monoclinic AlH₆I₃N₂ (space group C2/m, no. 12) / HSE06 / theoretical lowest direct bandgap 3.66 eV / bandgap calculated with spin–orbit coupling (SOC) 3.15 eV / theoretical min. direct gap (incl. SOC) 3.36 eV
double perovskite Ba₂MoNiO₆ / HSE06 / theoretical lowest direct bandgap 3.77 eV
monoclinic cesium potassium actinium chloride (CsK₂AcCl₆) (space group P2₁/c, no. 14) / r2SCAN+rVV10 / theoretical lowest direct bandgap 5.63 eV / bandgap calculated with spin–orbit coupling (SOC) 5.58 eV
monoclinic NaO₇P₂Ru (space group C2, no. 5) / HSE06 / theoretical lowest direct bandgap 2.35 eV
monoclinic C₉H₁₂N₄O₂S (space group C2/m, no. 12) / HSE06 / theoretical lowest direct bandgap 3.77 eV / bandgap calculated with spin–orbit coupling (SOC) 3.74 eV
rhombohedral yttrium silver zirconium telluride (Y₃Ag₃ZrTe₈) (space group R3̄m, no. 166) / r2SCAN+rVV10 / theoretical lowest direct bandgap 0.77 eV / bandgap calculated with spin–orbit coupling (SOC) 0.33 eV
C8H10I2 (space group C2/c) / r2SCAN+rVV10 / theoretical lowest direct bandgap 3.61 eV / bandgap calculated with spin–orbit coupling (SOC) 3.51 eV
cubic magnesium vanadium sulfide (MgV₄S₈) (space group F4̄3m, no. 216) / HSE06 / theoretical lowest direct bandgap 1.65 eV